Calculations on a C atom (in C6H14NSi; bonded to 3 H and C; one of 2 alike) of reacted SiH3(NiPr2) (split into C6H14NSi (on N and Si), H (on Si) and 2 × H (on N)) on beta-Si3N4 (0001) (clean surface) (coverage 0.67 per nm²) with PBEsol ΔSCF on r2SCAN+rVV10 geometries (remark: its lab check passed, but had no case like this; the surface is metastable, as it has a lower form; other products may be lower) yield a core-level C 1s binding energy (from the vacuum level of the adsorbate-free surface, calibrated to one measured line) of 290.08 eV.
Calculations on the reactant complex of the gas-phase reaction CoCp(CO)2 + Si(OH)(OSiH3)3 → Co(OH)(CO)2 + Si(OSiH3)3(cyclo[CHCHCHCHCH]) (singlet; second reactant: a molecular model of a lone silanol; surface modeled: silica) with ωB97X-D3(BJ) yield an entropy at 298 K and 1 bar relative to the separated reactants of -204.5 J/(mol K) and a total Hirshfeld charge on the first reactant's atoms of 0.11 e.
Calculations on Co on B's site in BN (F-43m) (charge 0, spin 1, about Cs symmetry, nucleus: B with 4 N at 1.55 to 1.58 Å, 2.59 Å from the atom with the most spin, mean of 2 alike) with PBEsol on HSE06 geometries yield an isotropic ¹¹B hyperfine coupling a of 1.40 MHz, an axial ¹¹B hyperfine coupling b (A∥ = a + 2b) of 1.14 MHz, a quadrupole coupling eQVzz/h of ¹¹B of -0.19 MHz and a net spin on the atom (in its Voronoi cell) of 0.006 electrons.
With rev-vdW-DF2, we obtain for sub-surface interstitial oxygen below tetragonal MoSi2(110) with Mo/Si termination (the most weakly bound atom of an adsorbed layer of 9.3 O atoms/nm² (5 per cell), with the others left on the surface, most stable site 2.15 to 4.3 Å deep) a vibrational frequency of O in the fixed host (lowest of three modes) of 284 cm⁻¹, a vibrational frequency of O in the fixed host (middle of three modes) of 375 cm⁻¹ and a vibrational frequency of O in the fixed host (highest of three modes) of 644 cm⁻¹.